DFT results

Compound & System & Method & Remark & Lattice parameter a [Å] & Cell parameter c [Å] \\
\hline
wurtzite GaN with 8.33% Zn and 8.33% Si on the cation sublattice & zero stress, one Ga40Zn4Si4N48 special quasirandom structure (SQS) & PBEsol & not checked against measurements & 3.168 & 5.168 \\